Formula  System  Method  Remark  ¹⁷O quadrupole coupling C_Q (eQV_zz/h) [MHz]
low-density a-InGaZnO4 model with ρ = 5.24 g·cm⁻³  O atom (bonded to 1 In, 1 Ga and 1 Zn; 3.54 Å from the defect) at interstitial H (charge +1; as a hydroxyl; nearest metals Zn at 2.5 Å, Zn at 2.6 Å, Zn at 2.6 Å, In at 2.7 Å and In at 3.2 Å)  HSE06 on r2SCAN geometries  such values missed their lab check; a learned potential made the glass; includes a lasting rearrangement of the glass  4.42